Computed values

crystal & symmetry & system & method & mean outward shift of the defect site's first shell of neighbours [Å] & largest shift of a host atom [Å] \\
\hline
PtSe8Sn2Ti & #1 & neutral tin vacancy (site 2 of 2), supercell of 24 atoms & rVV10 & -0.270 & 1.678 \\